1. tetragonal Ir₃O₇ in #136: r2SCAN ρ_calc 10.40 g/cm^3, formation energy ΔE_cp relative to the most competing phases 46 meV per atom, E_coh 4.94 eV/atom, total density of states (TDOS) at E_F 0.51 per eV per atom
2. Sr3Sc2O5Te in P4/mmm: r2SCAN ρ_calc 4.88 g/cm^3, formation energy ΔE_cp relative to the most competing phases 14 meV per atom, E_coh 5.94 eV/atom
3. Ba5In3HfTa3O18 in P3m1: r2SCAN ρ_calc 7.61 g/cm^3, formation energy ΔE_cp relative to the most competing phases 83 meV per atom, E_coh 6.23 eV/atom
4. orthorhombic Os₂RuTe₆ in #61: r²SCAN+rVV10 ρ_calc 10.44 g/cm^3, formation energy ΔE_cp relative to the most competing phases 3 meV per atom, E_coh 4.56 eV/atom
5. Hf5Pt2Cu3In3Sn2 in Cm: r²SCAN+rVV10 ρ_calc 11.33 g/cm^3, formation energy ΔE_cp relative to the most competing phases 34 meV per atom, E_coh 5.42 eV/atom
6. tetragonal ZnCdHg₂S₄ in #121: r2SCAN ρ_calc 6.10 g/cm^3, formation energy ΔE_cp relative to the most competing phases 24 meV per atom, E_coh 2.45 eV/atom
7. cubic MgBi₂Te₄ in #227: r²SCAN+rVV10 ρ_calc 6.26 g/cm^3, formation energy ΔE_cp relative to the most competing phases 63 meV per atom, E_coh 2.84 eV/atom
8. nickel: r2SCAN ρ_calc 9.27 g/cm^3, formation energy ΔE_cp relative to the most competing phases 0 meV per atom, E_coh 4.65 eV/atom, total density of states (TDOS) at E_F 1.18 per eV per atom [experiment: density = 8.902 g/cm³ (99.95% pure), cohesive energy = 102.8 kcal/mol (fcc, heat of sublimation)]
9. Ca2YNbO6 in P21/c: r2SCAN ρ_calc 4.55 g/cm^3, formation energy ΔE_cp relative to the most competing phases 10 meV per atom, E_coh 6.56 eV/atom
10. SrLaSc3RuSn2 in P4mm: r2SCAN ρ_calc 5.40 g/cm^3, formation energy ΔE_cp relative to the most competing phases 2 meV per atom, E_coh 4.56 eV/atom, total density of states (TDOS) at E_F 0.34 per eV per atom
11. orthorhombic strontium zirconate in #62: r2SCAN ρ_calc 5.42 g/cm^3, formation energy ΔE_cp relative to the most competing phases -38 meV per atom, E_coh 6.79 eV/atom [experiment: density = 5.48 g/cm³]
12. KLiAgAsS4 in I-4: r²SCAN+rVV10 ρ_calc 3.30 g/cm^3, formation energy ΔE_cp relative to the most competing phases 0 meV per atom, E_coh 3.37 eV/atom
13. GeAs2Se in Pmc21: optB86b-vdW ρ_calc 5.36 g/cm^3, formation energy ΔE_cp relative to the most competing phases 97 meV per atom
14. monoclinic Fe₁₃O₂₀ in #14: r²SCAN+U ρ_calc 5.20 g/cm^3, formation energy ΔE_cp relative to the most competing phases 29 meV per atom
15. triclinic Co₁₆Zn₁₅SiO₄₈ in #1: HSE06 ρ_calc 5.70 g/cm^3, formation energy ΔE_cp relative to the most competing phases 243 meV per atom
16. hexagonal TiSc₂CO₂ in #194: r2SCAN ρ_calc 4.54 g/cm^3, formation energy ΔE_cp relative to the most competing phases 281 meV per atom, E_coh 6.59 eV/atom, total density of states (TDOS) at E_F 0.04 per eV per atom
17. triclinic Al₁₇Sc₂Ca₄₇ in #1: r2SCAN ρ_calc 1.90 g/cm^3, formation energy ΔE_cp relative to the most competing phases 35 meV per atom, E_coh 2.68 eV/atom, total density of states (TDOS) at E_F 0.30 per eV per atom
18. orthorhombic SnMgK₂ in #63: r2SCAN ρ_calc 2.46 g/cm^3, E_coh 1.90 eV/atom
19. tetragonal Hf₃Te₂ in #139: optB86b-vdW ρ_calc 10.75 g/cm^3, formation energy ΔE_cp relative to the most competing phases -13 meV per atom, total density of states (TDOS) at E_F 0.46 per eV per atom
20. monoclinic BiSbSe₃ in #14: r²SCAN+D4 ρ_calc 6.56 g/cm^3, formation energy ΔE_cp relative to the most competing phases 45 meV per atom
21. monoclinic GaCuLa₄As₂F₂ in #12: r2SCAN ρ_calc 6.17 g/cm^3, formation energy ΔE_cp relative to the most competing phases 30 meV per atom, E_coh 5.06 eV/atom, total density of states (TDOS) at E_F 0.29 per eV per atom
22. trigonal Ca₂SrO₃ in #164: r2SCAN ρ_calc 4.02 g/cm^3, formation energy ΔE_cp relative to the most competing phases 25 meV per atom, E_coh 5.53 eV/atom
23. orthorhombic Os₂IrO₆ in #60: r2SCAN ρ_calc 11.64 g/cm^3, formation energy ΔE_cp relative to the most competing phases 96 meV per atom, E_coh 5.43 eV/atom, total density of states (TDOS) at E_F 0.46 per eV per atom
24. monoclinic Bi₇Pa₃Y₄ in #12: r2SCAN ρ_calc 9.29 g/cm^3, formation energy ΔE_cp relative to the most competing phases 27 meV per atom, E_coh 4.43 eV/atom, total density of states (TDOS) at E_F 0.51 per eV per atom
25. trigonal InZr₂B₃ in #164: r2SCAN ρ_calc 6.77 g/cm^3, formation energy ΔE_cp relative to the most competing phases 66 meV per atom, E_coh 6.22 eV/atom, total density of states (TDOS) at E_F 0.39 per eV per atom
26. Cr5B3 in I4/mcm: r2SCAN ρ_calc 6.73 g/cm^3, formation energy ΔE_cp relative to the most competing phases 39 meV per atom, E_coh 4.78 eV/atom, total density of states (TDOS) at E_F 0.70 per eV per atom
27. tetragonal TlNb₄S₂ in #139: r2SCAN ρ_calc 7.72 g/cm^3, E_coh 5.44 eV/atom, total density of states (TDOS) at E_F 0.821 per eV per atom
28. Mg3W4Se8Br6 in P312: r²SCAN+rVV10 ρ_calc 6.27 g/cm^3, formation energy ΔE_cp relative to the most competing phases 15 meV per atom, E_coh 4.36 eV/atom
29. orthorhombic Sc₄Pt₃PdO₁₄ in #53: r2SCAN ρ_calc 7.62 g/cm^3, formation energy ΔE_cp relative to the most competing phases -2 meV per atom, E_coh 5.63 eV/atom
30. trigonal NbSc₆Te₇I₇ in #150: r²SCAN+D4 ρ_calc 4.82 g/cm^3, formation energy ΔE_cp relative to the most competing phases 92 meV per atom
31. Mg2CdS3 in C2/m: r2SCAN ρ_calc 3.85 g/cm^3, formation energy ΔE_cp relative to the most competing phases 47 meV per atom, E_coh 3.56 eV/atom
32. NaNb6Ge6Sb6 in P4/nmm: r²SCAN+rVV10 ρ_calc 7.79 g/cm^3, formation energy ΔE_cp relative to the most competing phases 37 meV per atom, E_coh 4.75 eV/atom, total density of states (TDOS) at E_F 0.30 per eV per atom